Simulation summary

TiOF2 (C2) by r2SCAN → E_f -3.5 eV atom⁻¹
NaPaO3 (Pnma) by r2SCAN → E_f -3.3 eV atom⁻¹
TaMoS4 (Cm) by r2SCAN → E_f -1.1 eV atom⁻¹
tetragonal ThSiS (I4/mmm, #139) by r2SCAN+rVV10 → E_f -1.5 eV atom⁻¹